Na2Mn3O7 (P-1) by r²SCAN (remark: doubtful: it includes the strain energy of another functional's geometry) => formation energy -2.09 eV/atom
PtAgIrAu3 (P4mm) by WC (remark: doubtful: it includes the strain energy of another functional's geometry) => formation energy 0.12 eV/atom
scheelite-type PbWO4 by PBE (remark: doubtful: it includes the strain energy of another functional's geometry) => formation energy -1.92 eV/atom; vs experimental value: formation enthalpy -268.1 kcal/mol (stolzite)
WGeSn (C2/m) by PBE (remark: doubtful: it includes the strain energy of another functional's geometry) => formation energy 0.42 eV/atom
CrAsSe4 (P2/m) by rev-vdW-DF2 => formation energy -0.25 eV/atom
InGaSe2 (C2/m) by PBE (remark: doubtful: it includes the strain energy of another functional's geometry) => formation energy -0.46 eV/atom
WCrPN (P3m1) by WC (remark: doubtful: it includes the strain energy of another functional's geometry) => formation energy -0.37 eV/atom
Hg2SSe (P3m1) by PBE (remark: doubtful: it includes the strain energy of another functional's geometry) => formation energy -0.15 eV/atom
HfTiS4 (P2/m) by PBE+D3(BJ) => formation energy -1.54 eV/atom
La2Ni4SiGe3 (Amm2) by PET-OMat-S (machine-learned potential) => formation energy -0.72 eV/atom
Al7P3Sb4 (C2) by PBE => formation energy -0.34 eV/atom
LaSH (P4/nmm) by revPBE+D3(BJ) (remark: doubtful: it includes the strain energy of another functional's geometry) => formation energy -1.79 eV/atom
NbWS4 (Cm) by rev-vdW-DF2 => formation energy -1.09 eV/atom
YTeCl (P63mc) by r²SCAN => formation energy -2.00 eV/atom
ZrGeSi4N8 (F-43m) by revPBE (remark: doubtful: it includes the strain energy of another functional's geometry) => formation energy -0.74 eV/atom
TiPdSi2 (Pmc21) by r²SCAN => formation energy -0.48 eV/atom
HfSSe (P3m1) by vdW-DF-cx (remark: doubtful: it includes the strain energy of another functional's geometry) => formation energy -1.61 eV/atom
TaW2C3 (P-6m2) by PBE (remark: doubtful: it includes the strain energy of another functional's geometry) => formation energy -0.23 eV/atom
WMoTe4 (Pmn21) by PBE+D3(BJ) => formation energy -0.18 eV/atom
Hf3C2N (I4/mmm) by PBEsol => formation energy -1.38 eV/atom
alpha-SnO (P4/nmm) by r²SCAN+rVV10 (remark: doubtful: it includes the strain energy of another functional's geometry) => formation energy -1.49 eV/atom; vs experimental value: formation enthalpy -285.8 kJ/mol, or -1.481 eV/atom (298 K)
Au4PbSiP2Sb2 (Amm2) by r²SCAN (remark: doubtful: it includes the strain energy of another functional's geometry) => formation energy 0.17 eV/atom
Ga6Al2AsP5Sb2 (Pm) by PET-OMAD-S (machine-learned potential) => formation energy -0.31 eV/atom
BiOBr (Pnma) by LDA (remark: doubtful: it includes the strain energy of another functional's geometry) => formation energy -1.36 eV/atom; vs experimental value: BiOBr (P4/nmm): formation enthalpy -297 kJ/mol
Pt2GaSb (Pmn21) by PBEsol => formation energy -0.52 eV/atom
Mg2CdZnS2O2 (Pm) by PBEsol => formation energy -1.46 eV/atom
MgSiO3 (C2/m) by PBEsol (remark: doubtful: it includes the strain energy of another functional's geometry) => formation energy -2.86 eV/atom; vs experimental value: MgSiO3 (enstatite, Pbca): formation enthalpy -1545 kJ/mol, or -3.2019 eV/atom (298 K)
WMo2VS6O2 (Cm) by PBE+D3(BJ) => formation energy -1.19 eV/atom
Ti4W2NbMoSi8 (Amm2) by LAK (remark: doubtful: it includes the strain energy of another functional's geometry) => formation energy -0.24 eV/atom
TiTaSi4 (Amm2) by SevenNet-0 (machine-learned potential) => formation energy -0.51 eV/atom
AlF3 (Cmcm) by SevenNet-l3i5 (machine-learned potential) => formation energy -3.59 eV/atom; vs experimental value: AlF3 (R-3c): formation enthalpy -1491 kJ/mol (298 K)
InAl2P2As (Imm2) by PBEsol => formation energy -0.41 eV/atom